Simulation summary

Q: What does DFT-PBEsol give for tetragonal Re8Ge (I4/mmm)?
A: The bulk elastic modulus is 314 GPa.

Task: estimate the MACE-MPA-0 (machine-learned potential) result for BaAu2Si (R3m).
Answer: bulk elastic modulus 59 GPa